Computed values

Ca4ZnAg [I422] / DFT-PBEsol / volume per atom: 29.7 A^3/atom